First-principles data

Within r2SCAN, Na3GaB4O9 (space group P2_1/m, no. 11) is found to have an E(VB) − E(VB−1) of 0.06 eV.
Within r²SCAN+rVV10, chalcopyrite CuAlTe2 is found to have an E(VB) − E(VB−1) of 0.00 eV.
Within r2SCAN, AlTaO4 (space group Pnc2, no. 30) is found to have an E(VB) − E(VB−1) of 0.27 eV.
Cs2Ge2Se5 (space group C2/c, no. 15) was studied in r²SCAN+rVV10, where its E(VB) − E(VB−1) equals 0.00 eV.
Cs2HgBrCl3 (space group Immm, no. 71) was studied in r²SCAN+rVV10, where its E(VB) − E(VB−1) equals 0.46 eV.
Within r2SCAN, PbMgSi2O6 (space group C2/c, no. 15) is found to have an E(VB) − E(VB−1) of 0.28 eV.
Within r²SCAN+rVV10, K3Sm2ErSe6 (space group C2/m, no. 12) is found to have an E(VB) − E(VB−1) of 0.00 eV.
Within r2SCAN, ErPtF7 (space group P2_1/c, no. 14) is found to have an E(VB) − E(VB−1) of 0.00 eV.
Within r²SCAN+rVV10, BaCeAg2Br8 (space group P-1, no. 2) is found to have an E(VB) − E(VB−1) of 0.14 eV.
Within r2SCAN, Li2TiGeO5 (space group P4/nmm, no. 129) is found to have an E(VB) − E(VB−1) of 0.57 eV.
AlP (space group P4_2/mnm, no. 136) was studied in r2SCAN, where its E(VB) − E(VB−1) equals 0.00 eV.
Within r²SCAN+rVV10, C8HF7N2 (space group P3_2, no. 145) is found to have an E(VB) − E(VB−1) of 0.00 eV.
Ti4Ge(PO4)6 (space group R3) was studied in r²SCAN+U, where its E(VB) − E(VB−1) equals 0.00 eV.
Ta3O6N (space group Cm) was studied in r2SCAN, where its E(VB) − E(VB−1) equals 0.12 eV.
Cd2ZnTeO6 (space group R3, no. 146) was studied in r2SCAN, where its E(VB) − E(VB−1) equals 0.00 eV.
C12H11N3O2 (space group P-1) was studied in r²SCAN+rVV10, where its E(VB) − E(VB−1) equals 0.00 eV.